First-principles data

otherwise H-covered Si(001)-2×1, band of the Si-Cl stretch of Cl bonded to Si (the lower in wavenumber of 2 such; 2 modes per cell) at the reacting site after the step SiH2Cl2(g) → SiH2Cl* + Cl* (at the two atoms of one dimer (bare Si and bare C)), 2.4 nm² cell | r²SCAN+rVV10 (remark: the product may have lower forms; less sure, as it couples to atoms that were held) | harmonic wavenumber of the band's lowest mode: 512 cm-1 | harmonic wavenumber of the band's highest mode: 538 cm-1
Ge(110) slab with H atoms on the remaining surface sites, band of the bend of GeH bonded to three Ge (4 modes per cell) at the reacting site after the step GeH4(g) → GeH3* + H* (at two bonded surface atoms (bare Ge and bare Ge)), computational cell 1.4 nm² in area | r²SCAN+rVV10 (remark: the product may have lower forms) | harmonic wavenumber of the band's lowest mode: 566 cm-1 | harmonic wavenumber of the band's highest mode: 578 cm-1
β-Si₃N₄(0001) surface terminated with 6.0 NH₂ and 6.0 NH per nm², band of the rock of CH3 bonded to O (mixed with the bend of NH bonded to two Si; 7 modes per cell) at the reacting site after the step N-H* + Hf(OMe)4 → N-Hf(OMe)3* + MeOH, computational cell 1.5 nm² in area | r²SCAN+rVV10 (remark: such values missed their lab check in r2SCAN+rVV10; the product may have lower forms) | harmonic wavenumber of the band's lowest mode: 1169 cm-1 | harmonic wavenumber of the band's highest mode: 1182 cm-1
amorphous SiO₂ with 4.1 OH/nm², band of the C-H stretch of CH3 bonded to N (the lower in wavenumber of 2 such; 2 modes per cell) at the reacting site after the step O-H* + SiMe2(NMe2)2 → O-SiMe(NMe2)2* + CH4, computational cell 1.5 nm² in area | r²SCAN+rVV10 (remark: such values missed their lab check in r2SCAN+rVV10; one small patch, and a learned potential made the glass; the product may have lower forms) | harmonic wavenumber of the band's lowest mode: 2931 cm-1 | harmonic wavenumber of the band's highest mode: 2954 cm-1